SnS, sheet, +0.8% uniaxial strain along a shortest lattice vector / HSE06 hybrid DFT / electron affinity χ: 2.89 eV
tin(II) oxide, two-dimensional (2D) nanosheet, -0.5% uniaxial strain along the shortest lattice vector / WC / electron affinity χ: 2.30 eV
AsSbSeTe2, two-dimensional (2D) nanosheet / PW91 (remark: doubtful) / electron affinity χ: 4.37 eV
BiScSb2Te6, two-dimensional (2D) nanosheet / WC (remark: doubtful) / electron affinity χ: 4.61 eV